First-principles data

r²SCAN+rVV10 run on CsLaTe4 in P4/nbm finished: net moment = 0.00 μB/atom
optB86b-vdW run on tungsten molybdenum telluride (W₂MoTe₆) in No. 63 finished: net moment = 0.00 μB/atom
r²SCAN run on Hf₃₂O₁₅N₃₂ in No. 1 finished: net moment = 0.00 μB/atom
r²SCAN run on Mg₃CrO₄(SO₄)₂ in No. 141 finished: net moment = 0.00 μB/atom
r²SCAN run on MgThGe3O9 in R-3 finished: net moment = 0.00 μB/atom
r²SCAN run on lithium cobalt phosphide (LiCo₄P₁₂) in No. 204 finished: net moment = 0.00 μB/atom
r²SCAN run on lanthanum tin oxide (La₂SnO) in No. 63 finished: net moment = 0.00 μB/atom
r²SCAN run on lutetium zirconium nitride (Lu₆Zr₁₃N₂₀) in No. 87 finished: net moment = 0.00 μB/atom
HSE run on HfZr₂GeO₈ in No. 121 finished: net moment = 0.00 μB/atom
r²SCAN run on Ba₃Nb₂O₆N in No. 139 (remark: the magnetic order is undecided) finished: net moment = 0.06 μB/atom
r²SCAN+rVV10 run on GdCuCd₇Zn₇Te₈Se₈ in No. 8 (remark: the magnetic order is undecided) finished: net moment = 0.22 μB/atom
r²SCAN run on PbCu₇Mn₄AlGe₃Se₁₆ in No. 1 finished: net moment = 0.00 μB/atom
r²SCAN run on BaMg₂GaAlN₄ in No. 10 finished: net moment = 0.00 μB/atom
r²SCAN run on RuN2 in Pnnm finished: net moment = 0.00 μB/atom
r²SCAN run on cadmium titanium oxide (Cd₂TiO₄) in No. 227 finished: net moment = 0.00 μB/atom
r²SCAN+rVV10 run on Sn6Nb5S16 in Cm finished: net moment = 0.00 μB/atom